At the r²SCAN on r²SCAN+rVV10 geometries level, an O atom (in GeH3O3; bonded to 2 O) of the adsorbed product of the step O-GeH3* + O3 → O-GeH2(OOOH)* (earlier: Ge2H6 binds at O-H and loses GeH3 as GeH4; GeH3 = germyl) on α-cristobalite SiO2(101) surface with 4.9 single silanol groups per nm² (coverage 0.61 × 10¹⁴ cm⁻²) (remark: the product may have lower forms; less sure, as electrons probably drifted into a level that the hole pulls down) shows a net Bader charge of the core-ionized oxygen atom, core-hole charge included of 0.05 e and an adsorbate's uptake of Bader electrons in response to core ionisation (overstates the charge transfer) of 0.12. At the HSE06 hybrid DFT level, Li on Ga's site next to interstitial Li in wurtzite GaN [P63mc] (charge +1, spin 1, about Cs symmetry, nucleus: Li with 3 N at 1.96 to 2.04 Å, 1 Li at 2.09 Å and 4 Ga at 2.43 to 2.63 Å, part of the defect, 1.96 Å from the atom with the most spin) shows a net p-electron spin within the atom's projector augmented-wave sphere of 0.004 electrons. At the HISS level, the Al_{Si}–N_{Si} complex in Si (net magnetization 0 μB (q = 0), 1 μB (q = -1)) (remark: this method missed its lab check) shows a (0/-1) charge transition level above the VBM of 1.18 eV and a (0/-1) charge transition level below the CBM of 0.24 eV. At the DFT (PBEsol) level, Ru substituting for Co at the coincidence interface of Si-terminated CoSi2(111) with Ru(0001) (1 solute per 0.86 nm², 7:13 surface unit cell match, twist angle 5.2°, Ru strain 2% and 2%) (remark: not checked against measurements; an idealized interface, with no sites tried inside the Ru) shows a ΔE_seg for the lowest-energy segregation site, bulk CoSi2 substitutional reference (negative = attractive) of -1.36 eV. According to r²SCAN+rVV10, the reaction WF6 → WF5* + F* (dissociative adsorption) on bare Co(0001) (0.84 nm² cell) (remark: the saddle covers only a later part of the step) has a zero-point-energy correction to the energy barrier from the initial state of the path of -0.02 eV and a ZPE contribution to the saddle-point energy relative to the separated reactants of -0.02 eV. At the PBE0-D3(BJ)//ωB97X-D3(BJ) level, the gas-phase dissociative electron attachment e⁻ + MgCp(CF3) → MgCp + CF3⁻ (remark: not checked against measurements) shows a thermodynamic threshold energy at 0 K of 1.25 eV. At the harmonic transition-state theory on rev-vdW-DF2 level, the dissociation of adsorbed H2O into adsorbed OH and H on (CH3)3CN-precovered Mo(321) (3.0 (CH3)3CN per nm²) (simulation cell of 1.67 nm² in the surface plane) (remark: this method missed its lab check on clean surfaces' barriers; the layer has a lower arrangement that the search missed; counts from the reactant's rearranged layer; the top may be too high, as its layer is in a higher form than the reactant's; the search may have missed a lower arrangement of the layer) shows a common logarithm of the rate constant of the back reaction in s⁻¹ per site, at 300 °C and unit coverages of -4.3. At the LAK on r²SCAN geometries level, an O atom (bonded to 2 Ga and 1 Zn; 2.92 Å from the defect) at an O vacancy holding two H (charge 0; as two H on metals; the missing O was bonded to 2 Ga and 2 Zn; nearest metals Ga at 2.2 Å, Ga at 2.4 Å, Zn at 2.5 Å, Zn at 2.6 Å and Ga at 3.6 Å) in amorphous Ga-Zn oxide (Ga:Zn = 2:1) (remark: such values missed their lab check; a learned potential made the glass) shows a ¹⁷O C_Q of 3.27 MHz. According to harmonic transition-state theory on RPBE//rev-vdW-DF2, the reaction Rh(CH2CHCH2)(CO)2* → Rh(CH2CHCH2)(CO)* + CO* on Si-terminated MnP-type RhSi(011) (axes b < a < c) precovered with 3.8 N(CH3)2 per nm² (simulation cell of 1.58 nm² in the surface plane) (remark: may be too fast, as any rise to the separated fragments isn't counted) has a log10 of the reactive sticking probability at 300 °C, assuming no blocking by the layer of -23.2. At the optB88-vdW on rev-vdW-DF2 geometries level, an ordered monolayer of the aminosilane C8H21NSi (O-H* + R-SiMe2(NMe2) → O-SiMe2R* + HNMe2, R = butyl) on hydroxylated α-Al2O3(1-102) with 4.1 terminal and 4.1 bridging OH per nm² (2.05 × 10¹⁴ molecules/cm², 1 per cell) (remark: this kind of calculation missed its lab check; such changes were mostly too negative) shows a Φ_coated − Φ_uncoated (step in E_vac at zero band bending) of 0.20 eV. According to r²SCAN on r²SCAN+rVV10 geometries, intact adsorbed aniline on hydroxylated monoclinic HfO2(001), with 7.6 bridging OH per nm² (coverage 0.95 per nm²) has a change in vacuum level on adsorption (after minus before) of -0.62 eV. According to r²SCAN+rVV10, the etch step (*Si)3CH + NF2(g) → (*Si)3C• + NHF2(g) (NF2• taking H) on 4H-SiC(000-1), with one H on each top C atom (0.98 nm² cell) (remark: on the hexagonally stacked one of this polytype's two terraces; charges from the smooth valence density) has a q_Bader(reacting C) at the TS of -2.23 e, a q_Bader(reacting H) at the TS of 0.39 e and a q_Bader(reacting N) at the TS of 0.28 e.